First-principles data

Calculations on SnSi3Ge3C (Cm) with PBEsol (remark: doubtful: the cell and its end members may not have kept one structure) yield a formation energy referenced to the Cm phases of SnSi3Ge4 and SnSi3C4 of 124.4 meV per atom.
Calculations on SnSi3Ge2C2 (Cm) with PET-MAD-S 1.6 (machine-learned potential) (remark: doubtful: the cell and its end members may not have kept one structure) yield a formation energy referenced to the Cm phases of SnSi3Ge4 and SnSi3C4 of 31.50 meV per atom.